Computed values

Within GGA-PBEsol, Cs2O8IBr [I-4m2] (remark: doubtful: the cell and its end members may not have kept one structure) is found to have an energy of mixing from CsO4Br and CsO4I in the I41/amd structure of 1.089 meV/atom.